We ran DD-r2SCAN + one-dimensional multiphonon theory with HSE06 coupling on a Tc-on-Hf substitution in m-hafnium dioxide (total spin moment of 2 μB in the -1 charge state and 1 μB in the -2 charge state) (remark: such values missed their lab check badly, and real capture can be far faster) and found that its direct MPE electron capture cross section at room temperature (initial charge -1) is 1e-17 cm².
We ran rev-vdW-DF2 on the decomposition of surface-bound SiHN(CH3)2 to surface-bound SiN(CH3)2 and hydrogen adatom on Mo(111) (remark: not checked against measurements) and found that its ΔE_rxn (species adsorbed separately) is -0.25 eV.
We ran rev-vdW-DF2//r2SCAN+rVV10 on aniline adsorbed on Si(100)-(2×1), with one H on each dimer atom (1.18 nm² cell) (remark: not checked against measurements) and found that its E_ads of the molecule (negative = bound) is -0.38 eV.
We ran rev-vdW-DF2//r2SCAN+rVV10 on the reaction Hacac → acac* + H* (by O-H scission; Hacac = acetylacetone (enol)) on clean ruthenium (0001) surface (1.01 nm² cell) (remark: r2SCAN+rVV10 missed its lab check on barriers) and found that its barrier height measured from the adsorbed state is 0.91 eV and its energy of the transition state with respect to the separated reactants is -0.75 eV.
When Ge-doped GaN (P63mc, 2.78% of Ga sites substituted, 1.2×10²¹ cm⁻³) (periodic array of neutral dopants, at the undoped r2SCAN lattice, no spin-orbit coupling) is calculated with LAK on r2SCAN geometries (remark: not checked against measurements), the Fermi level relative to the conduction band minimum of the undoped host at the same electron concentration with a jellium background is 1.304 eV.
When gadolinium-doped HfO2 in the polar Pca2_1 phase, Gd on 12.5% of cation sites with compensating V_O on 3.12% of O sites (stress-free, one quasi-random Hf28Gd4O62 cell, uniform polarization reversal with oxygen crossing the cation planes, through Pbcm) is calculated with HSE06 on r2SCAN+rVV10 geometries (remark: not checked against measurements), the polarization reversal barrier is 202.0 meV per formula unit.
When the Cl_i defect in diamond (carbon) (in the lowest form on its migration path) is calculated with PBEsol (remark: the same calculation in r2SCAN missed its lab check), the lowest principal value of the elastic dipole tensor for q = +1, E_F = E_VBM (positive = expansive) is 23.8 eV, the middle principal elastic dipole moment at charge +1, Fermi level at VBM (sign convention: positive expands the crystal) is 34.6 eV and the highest principal component of the elastic dipole tensor, P_max (charge state +1, Fermi level at the valence band maximum, positive for expansion of the host) is 92.0 eV.
We ran ωB97M-V//ωB97X-D3(BJ) on gaseous CH3CHBr (remark: not checked against measurements) and found that its adiabatic ionization energy (AIE) is 7.71 eV.
We ran LAK ΔSCF on r2SCAN geometries on an In atom (neighbours O at 2.03, 2.06, 2.08 and 2.08 Å; nearest metal Zn at 3.03 Å) in In-Ga-Zn oxide (amorphous, 2:1:2 metal atomic ratio) (defect-free, quenched sample 4) (remark: not checked against measurements; a learned potential made the glass) and found that its In 3d binding energy relative to the average for indium in the defect-free film is 0.15 eV.
We ran rev-vdW-DF2//r2SCAN+rVV10 on BuOH adsorbed on amorphous SiO2 with 2.1 OSiMe3 and 2.1 OH per nm² (coverage 0.69 per nm², intact) (remark: not checked against measurements; distant slab atoms move, so it may depend on the cell's size; one small patch, and a learned potential made the glass; the surface is metastable, as it has a lower form) and found that its adsorption energy, defined as E(adsorbate/surface) − E(surface) − E(free adsorbate) is -0.84 eV.
We ran binary-encounter-Bethe (BEB) theory on Hartree-Fock orbitals with an ωB97M-V threshold on gaseous Ir(hfac)(CO)2 (name: dicarbonyl(hexafluoroacetylacetonato)iridium) (remark: not checked against measurements; Hartree-Fock's electronic state may differ from DFT's) and found that its Maxwellian electron-impact ionization rate coefficient at T_e = 2 eV is 3.5e-16 m³/s, its Maxwellian electron-impact ionization rate coefficient at T_e = 3 eV is 2.8e-15 m³/s, its Maxwellian electron-impact ionization rate coefficient at T_e = 5 eV is 1.9e-14 m³/s and its Maxwellian electron-impact ionization rate coefficient at T_e = 10 eV is 1.2e-13 m³/s.
We ran r2SCAN-D4//ωB97X-D3(BJ) (ωB97X-V for some structures) on the gas-phase reaction MoOF4 + Si(NH2)4 → Mo(OSi(NH2)3)(NH2)F4 (second reactant: a molecular model of an amino group; surface modeled: silicon nitride) (remark: not checked against measurements; part of the path wasn't followed, so the barrier may be higher) and found that its Δ‡H at 298 K (singlet PES, referenced to separated reactants) is 47.5 kJ/mol.